Simulation summary

r2SCAN+rVV10 run on Ni(111) surface carrying 9.6 adsorbed hydrogen atoms per nm², with no termination before adsorption, 0.62 nm^2 surface supercell (remark: from a provisional projection; its electronic state is in doubt) finished: mean H-Ni ICOHP (added H bonded to 3 Ni, in an hcp hollow) = -1.50 eV, mean H-Ni bond order ICOBI (added H bonded to 3 Ni, in an hcp hollow) = 0.21